Calculated properties

compound; symmetry; case; method; result
ZnBe4Se5; P21; -; DD-r2SCANH with spin-orbit coupling; difference between the lowest direct and fundamental band gaps (E_dir − E_g) in DD-r2SCANH 0.37 eV
Al7IrW12O48; #1; -; DFT (r2SCAN); "maximum local magnetic moment 0.34 μB; volume magnetization μ_0M 0.00 T"
Mg2VB5; #166; -; DFT (r2SCAN); V/N 9.6 Å^3/atom
HfZr3Ti5; #187; -; DFT (r2SCAN); "maximum local magnetic moment 0.76 μB; volume magnetization μ_0M 0.02 T; Fermi-level spin polarization magnitude 1 %; energy gain of the FM state over the most stable alternative spin configuration -14 meV per magnetic atom"
K2AlAsS(010); #55; atoms: as cut; HSE06, as a correction to r2SCAN+rVV10; "HSE06-calculated ionization energy (IE) 3.14 eV; HSE06 electron affinity 0.50 eV"
MgZnO2; #123; -; DFT (r2SCAN); V/N 9.5 Å^3/atom
Cs3SnTe3; #15; -; DD-r2SCANH with spin-orbit coupling; difference between the lowest direct and fundamental band gaps (E_dir − E_g) in DD-r2SCANH 0.00 eV
GaOF; Pnma; -; r2SCAN+rVV10; total magnetic moment per atom 0.00 Bohr magnetons per atom
Sc2Ga4O9(100); #12; -; DFT (r2SCAN); surface formation energy 0.76 J m-2
KLa2Te3; P63/mmc; -; DFT (PBEsol); heat of formation -1.49 eV atom⁻¹
AgInSiSe4; #82; -; DFT (r2SCAN); K_0 32 GPa
Hf6PdAu; Pm-3; -; DFT (r2SCAN); total magnetic moment per atom 0.00 Bohr magnetons per atom
Ga2Al2C(0001); #166; -; DFT (r2SCAN); vacuum work function 4.84 eV
Zn2(NH2)F3; #17; -; HSEsol; "computed direct band gap 5.22 eV; crystallographic density D_x 3.34 g/cm³; energy above the convex hull of competing phases 48 meV per atom"
NaGdI4; #10; -; DFT (r2SCAN); V/N 42.0 Å^3/atom
HfNi4Zn; F-43m; -; DFT (r2SCAN); "RMS Fermi velocity v_F,rms 2.88 10⁵ m/s; plasma frequency along the a axis 3.52 eV; ω_p,b 3.52 eV; c-axis plasma frequency 3.52 eV"
CdIr2Se4; #227; -; DFT (r2SCAN); heat of formation -0.48 eV atom⁻¹
Ti2Co2AlSi(101); #11; -; DFT (r2SCAN); surface formation energy 1.86 J m-2
GaCr8Te16; P3m1; -; r2SCAN+rVV10; "energy of exfoliation 27.9 meV/Å^2; exfoliation energy without dispersion correction 10.9 meV/Å^2"
Ti4GeSi7; #2; -; DFT (r2SCAN); K_0 132 GPa
CuInMo3I8; #2; -; r2SCAN+rVV10; total magnetic moment per atom 0.00 Bohr magnetons per atom
HfZr2Ag2N2; #166; -; DFT (r2SCAN); V/N 15.5 Å^3/atom
Ba4AgHgGeSb; #123; -; DFT (r2SCAN); K_0 31 GPa
mercury pyroantimonate; #227; -; DFT (r2SCAN); computed energy band gap 0.53 eV